Simulation summary

HfZn2Al3 (Cmmm) / r2SCAN / states at the Fermi level per eV per atom of its element (Hf 5d): 0.62 / states at the Fermi level per eV per atom of its element (Zn 3d): 0.012 / states at the Fermi level per eV per atom of its element (Al 3p): 0.18
ThRu2SiC (Cmcm) / r2SCAN / states at the Fermi level per eV per atom of its element (Th 6d): 0.30 / states at the Fermi level per eV per atom of its element (Th 5f): 0.13 / states at the Fermi level per eV per atom of its element (Ru 4d): 0.50 / states at the Fermi level per eV per atom of its element (Si 3p): 0.14 / states at the Fermi level per eV per atom of its element (C 2p): 0.13